{"compound": "Si DB backed by three Si atoms near the Si(001)/Al2O3 interface", "system": "0.9 Å into the Si from interface 1, the upper (001) face of Si against Al2O3, total charge 0, reaction: Si-H + H′2 → Si-H′ + HH′", "method": "r2SCAN+rVV10 + transition-state theory with a kT/h prefactor", "remark": "one path at one site in one model; more than one step, with one saddle converged; the same calculation in HSE06 missed its lab check", "log₁₀ of the forward reaction rate (s⁻¹) including zero-point energy at 125 °C": -6.7, "log₁₀ of the forward reaction rate (s⁻¹) including zero-point energy at 400 °C": 1.5, "log10(k_reverse [s⁻¹]) at 125 °C, incl. ZPE": -6.7, "log10(k_reverse [s⁻¹]) at 400 °C, incl. ZPE": 1.5}
{"compound": "ScSi", "space_group": "Cmcm", "system": "Si on Sc's site paired with one Sc vacancy", "method": "RPBE", "remark": "the same calculation in r2SCAN missed its lab check on diffusion in compounds; its lowest form is 2 × Sc vacancy plus Si interstitial; a lower path may exist", "activation energy for migration along [100] [eV]": 1.57, "Qa (E_f + Em), stoichiometric crystal at 300 °C [eV]": 5.96, "activation energy for a-axis migration, measured from the lowest-lying metastable configuration on the path [eV]": 1.51, "energy of the saddle point for a-axis diffusion above the unreconstructed defect configuration [eV]": 1.56, "migration energy Em (∥ b) [eV]": 1.85, "Qb (formation plus migration), stoichiometric composition at 300 °C [eV]": 6.25}